At the r²SCAN level, an O atom (bonded to 1 In, 1 Ga and 2 Zn; to 1 In, 1 Ga and 1 Zn without the defect; 3.72 Å from the defect) at interstitial H (charge +1; as a hydroxyl; nearest metals Ga at 2.4 Å, Zn at 2.4 Å, Zn at 2.6 Å, Zn at 2.9 Å and Zn at 3.2 Å) in InGaZnO4 (amorphous, quench rate = 270 K/ps) (remark: such values missed their lab check; a learned potential made the glass) shows a ¹⁷O quadrupolar coupling constant C_Q of -2.12 MHz and a η (EFG) of 0.85.